Simulation summary

* BeHgCd2S4 (R3m), in the unit cell of BeHgZn2S4: DFT (PBEsol) (remark: doubtful) direction-averaged optical dielectric constant 7.024, long-wavelength refractive index n∞ averaged over polarisation directions 2.650
* Ba3Sr3As2PBr3 (Cm), under biaxial strain of +2.4% in the (010) plane: DFT (PBEsol) strain-induced change in total energy 6.470 meV per atom, average in-plane stress (σxx + σyy)/2 (tensile > 0) 1.223 GPa
* Ca4SeTe3 (Cmmm): r2SCAN meta-GGA wavenumber of the lowest-lying optical phonon at the Brillouin zone centre (negative if imaginary) 63.22 1/cm, direction-averaged optical dielectric constant 5.723, long-wavelength refractive index n∞ averaged over polarisation directions 2.392
* RbSnInCl6 (P312): vdW-DF-cx volume per atom 32.8 Å^3/atom
* CsCdAs (P4/nmm): DD-r2SCANH calculated band gap 1.02 eV
* Ga7As3Sb4 (R3m): DFT (PBEsol) incompressibility 57 GPa
* SnGeSi4 (P3m1): r2SCAN+rVV10 (remark: doubtful: the gap is so narrow that the bands may be inverted) electron effective mass 0.27 m_e
* BaMgPtGe2 (I-4m2): HSE06 hybrid DFT wavenumber of the lowest-lying optical phonon at the Brillouin zone centre (negative if imaginary) 60.72 1/cm